First-principles data

- amorphous HfO2 film surface with an areal OH density of 6.7/nm², reaction O-H* + Si3H8 → O-SiH2(SiH3)* + SiH4, A = 1.19 nm² per cell: r²SCAN+rVV10 (remark: one patch of a glass that a learned potential made) length of the new Si-O bond in the product 1.63 Å
- NH2/NH-terminated amorphous Si3N4 (4.3 NH2/nm², 4.3 NH/nm²), H2 adsorbed on a full inhibitor layer of butyltrihydroxysilane (bound by Si(nBu)(OH)3 + NH2* → SiC4H11O3* + NH3; 3.4 per nm²), A = 1.16 nm² per cell: r²SCAN+rVV10 (remark: this method missed its lab check on layers' densities and losses; one patch of a glass that a learned potential made; the slab has a lower form) molecular adsorption energy (negative if bound) -0.04 eV